Calculated properties

With DFT (r2SCAN), we obtain for La3RuCu (space group P-1) a mean Bader charge on lanthanum atoms of 0.92 e, a mean Bader charge on ruthenium atoms of -1.60 e and a mean Bader charge on copper atoms of -1.17 e.

With hybrid DFT (HSE06), we obtain for Bi2NiZrO6 (space group P2_1/c) a theoretical band gap Eg of 3.86 eV.